First-principles data

When RbKAgTiOF₅ [Imm2] is calculated with optB86b-vdW (remark: doubtful: it includes the strain energy of another functional's geometry), the formation energy is -2.8 eV/atom. When W₃V [P4/mmm] is calculated with PET-OMAD-S (machine-learned potential) (remark: without LO-TO splitting), the highest zone-center phonon is 279 cm-1. We ran optPBE-vdW on BaPdBi2 [Cmcm] and found that its volume is 32 Å³/atom. We ran DFT (r2SCAN) on AlB2-type HfB₂ [P6/mmm] (+1% [1-100] uniaxial strain) and found that its mean transverse strain is -0.150 %.